Simulation summary

* KHf3N4 (R-3m): r2SCAN+rVV10 total magnetic moment per atom 0.00 μB per atom
* Tc3H (P6_3/mmc): PBEsol ΔHf -0.10 eV/atom
* Ba9Nb10O30 (P-1): r2SCAN shear modulus 104 GPa, Young's modulus E 263 GPa
* CdGa2SiAs4 (I-42m): r2SCAN+rVV10 mean atomic volume 23.1 Å^3/atom
* SrZr5SbN3 (I-4m2): r2SCAN ΔHf -1.43 eV/atom
* ScSi2 (scandium disilicide) (Cmcm): r2SCAN calculated density 3.33 g/cc, E_compound − E_competing phases 73 meV/atom, E_coh per atom 4.96 eV/atom, density of states at the Fermi energy 0.35 per eV per atom
* (110)-oriented Ta2VO6 surface (P4_2/mnm): r2SCAN work function Φ 4.24 eV
* Ba2HfTiO6 (Fm-3m): HSE06 mean atomic volume 13.5 Å^3/atom
* kotulskite (PdTe) (P63/mmc), (20-21) surface: r2SCAN work function Φ 4.90 eV
* BS (boron monosulfide) (R3m): the study of doping limits (r2SCAN+rVV10, against HSE06's band edges) EF − EV at the p-type doping limit -1.98 eV, E_CBM − E_pin for n-type doping 0.01 eV, larger of the doping-limit offsets EC − E_lim(n) and E_lim(p) − EV 0.01 eV
* GaMoO4 (C2/m): r2SCAN largest atomic magnetic moment 0.41 μB, saturation magnetisation μ_0M_s 0.00 T, E(lowest non-FM order) − E(FM) -1.8 meV per magnetic atom
* K2Th2O5 (C2/m): r2SCAN ΔHf -3.10 eV/atom
* Nb2InN (P6_3/mmc): r2SCAN calculated density 8.40 g/cc, E_compound − E_competing phases 116 meV/atom, E_coh per atom 5.69 eV/atom, density of states at the Fermi energy 0.46 per eV per atom
* SrBe(PO4)(OH) (P21/c): HSE06 mean atomic volume 11.5 Å^3/atom
* Rb3MnRh2Sn4O14 (P-1): r2SCAN shear modulus 29 GPa, Young's modulus E 77 GPa
* (211)-oriented PrNiGa surface (Pnma), spin polarisation off: r2SCAN work function Φ 3.27 eV